Simulation summary

Task: estimate the GGA-PBEsol result for LiPtSn (F-43m).
Answer: C44 15.50 GPa, VRH Poisson's ratio 0.418, polycrystalline longitudinal sound velocity 3.444 km/s, v_t (polycrystal) 1.293 km/s and Debye temperature from elastic constants 163.1 K

Task: estimate the PET-OMAD-S (machine-learned potential) result for WZnAl2 (I4/mmm).
Answer: C44 92.31 GPa, VRH Poisson's ratio 0.243, polycrystalline longitudinal sound velocity 5.539 km/s, v_t (polycrystal) 3.227 km/s and Debye temperature from elastic constants 437.1 K

Task: estimate the GGA-PBEsol result for Mn2CrSi (I4/mmm) (remark: doubtful).
Answer: C44 109.1 GPa, VRH Poisson's ratio 0.343, polycrystalline longitudinal sound velocity 6.665 km/s, v_t (polycrystal) 3.262 km/s and Debye temperature from elastic constants 490.7 K

Task: estimate the PET-OMAD-S (machine-learned potential) result for Al6MoO12 (R-3).
Answer: C44 141.3 GPa, VRH Poisson's ratio 0.276, polycrystalline longitudinal sound velocity 9.337 km/s, v_t (polycrystal) 5.190 km/s and Debye temperature from elastic constants 825.5 K

Task: estimate the PET-OMat-S (machine-learned potential) result for NbRhNi2 (P4/mmm).
Answer: C44 124.6 GPa, VRH Poisson's ratio 0.312, polycrystalline longitudinal sound velocity 5.934 km/s, v_t (polycrystal) 3.102 km/s and Debye temperature from elastic constants 436.2 K

Task: estimate the PET-OMat-S (machine-learned potential) result for Fe6GaGe (P-6m2).
Answer: C44 49.13 GPa, VRH Poisson's ratio 0.277, polycrystalline longitudinal sound velocity 5.037 km/s, v_t (polycrystal) 2.799 km/s and Debye temperature from elastic constants 404.7 K

Q: What does MACE-MPA-0 (machine-learned potential) give for MnAl6Ge2 (P-62m)?
A: The C44 is 24.46 GPa, the VRH Poisson's ratio is 0.377, the polycrystalline longitudinal sound velocity is 5.064 km/s, the v_t (polycrystal) is 2.252 km/s and the Debye temperature from elastic constants is 301.1 K.

Task: estimate the MACE-MPA-0 (machine-learned potential) result for CsKOsO4 (I-4).
Answer: C44 1.28 GPa, VRH Poisson's ratio 0.415, polycrystalline longitudinal sound velocity 2.454 km/s, v_t (polycrystal) 0.937 km/s and Debye temperature from elastic constants 105.8 K

Q: What does MACE-MPA-0 (machine-learned potential) give for Cr2CdC (R3m)?
A: The C44 is 58.12 GPa, the VRH Poisson's ratio is 0.296, the polycrystalline longitudinal sound velocity is 5.976 km/s, the v_t (polycrystal) is 3.216 km/s and the Debye temperature from elastic constants is 459.1 K.

Task: estimate the MACE-MPA-0 (machine-learned potential) result for Pd5Co2Sn (I4/mmm).
Answer: C44 69.91 GPa, VRH Poisson's ratio 0.338, polycrystalline longitudinal sound velocity 4.644 km/s, v_t (polycrystal) 2.297 km/s and Debye temperature from elastic constants 311.0 K

Q: What does MACE-MPA-0 (machine-learned potential) give for LuAlB2O6 (R-3)?
A: The C44 is 74.74 GPa, the VRH Poisson's ratio is 0.277, the polycrystalline longitudinal sound velocity is 7.358 km/s, the v_t (polycrystal) is 4.088 km/s and the Debye temperature from elastic constants is 639.3 K.

Q: What does PET-MAD-S 1.6 (machine-learned potential) give for In2Al3AsP4 (R3m)?
A: The C44 is 33.09 GPa, the VRH Poisson's ratio is 0.277, the Vickers hardness (empirical model) is 5.595 GPa, the polycrystalline longitudinal sound velocity is 5.711 km/s, the v_t (polycrystal) is 3.174 km/s and the Debye temperature from elastic constants is 370.1 K.